DFT results

CrAl in Fd-3m, neutral Cr vacancy, 32-atom cell / HSE06 hybrid DFT (remark: doubtful: the moment doesn't fit the electron count, so bands are partly filled on this k-mesh) / theoretical gap between the highest occupied and lowest unoccupied levels: 0.000 eV / total spin moment per cell: 5 μB / largest on-site spin moment: 3.499 μB
monoclinic YScInN3 in C2, neutral missing In atom (VIn) (site 2 of 2), supercell size: 48 atoms / r²SCAN+D3(BJ)-ATM+SOC / theoretical largest gap near E_F: 2.100 eV / theoretical gap between the highest occupied and lowest unoccupied levels: 0.000 eV
TaRuO4 in I41md, (110) surface, 9.6 Å film / DFT (PBEsol) (remark: doubtful) / electron work function: 6.23 eV
Ni8ZnSi2 in Immm / DFT (PBEsol) / wavenumber of the lowest-lying optical phonon at the Brillouin zone centre (negative if imaginary): 124.7 cm-1